A neutral interstitial Cu atom in In5GaP2Sb4 in Cm (supercell size: 24 atoms) was studied in DFT-HSE06, where its density of states within about 0.4 eV of the Fermi energy equals 0.143 states/eV per atom.
Within DFT-PBEsol, a Li dopant on a Ga site (4-fold site) in calcium silver gallium germanide Ca2AgGa3Ge4 in C222 (1-in-9 replacement) is found to have a density of states within about 0.4 eV of the Fermi energy of 0.303 states/eV per atom.
Within GAM, the calcium platinum germanide CaPtGe in P213 is found to have a density of states within about 0.4 eV of the Fermi energy of 0.377 states/eV per atom.
As substituting for Si (next to 6 Pd and 3 Sc) in ScHfPd4Si2 in Amm2 (1 in 8) was studied in SOGGA, where its density of states within about 0.4 eV of the Fermi energy equals 0.465 states/eV per atom.
Within SOGGA, Ba2V2Ni2As3P in C2 is found to have a density of states within about 0.4 eV of the Fermi energy of 0.569 states/eV per atom, a spin polarization P close to the Fermi level of 38.24 % and a maximum local spin moment of 1.108 μB.
A neutral vacant Se site in Sc2AsSe in P4/mmm (supercell size: 32 atoms) was studied in DFT-HSE06, where its density of states within about 0.4 eV of the Fermi energy equals 0.329 states/eV per atom.
Within HISS, Sr3Ag2 intermetallic in R-3 is found to have a density of states within about 0.4 eV of the Fermi energy of 0.612 states/eV per atom.
Within r²SCAN+SOC, HfTaS2Se2 in P-3m1 is found to have a density of states within about 0.4 eV of the Fermi energy of 0.324 states/eV per atom.